DFT results

compound	symmetry	system	theory	result
monoclinic Rb2HOBr(010) slab	P21/m	6.6 Å thick film	LDA	calculated band gap 2.7 eV
WRu2Si	P4/mmm	-	PBEsol	volume 13 Å³ per atom
monoclinic InGa2Al3P6(100) slab	C2	11.7 Å thick film	r2SCAN+D4	electron affinity 4.3 eV
orthorhombic AgC4N3	Ima2	Br at the Ag position, 1 in every 4 substituted	vdW-DF-cx	calculated widest gap near the Fermi level 1.655 eV; calculated gap between filled and empty levels 1.655 eV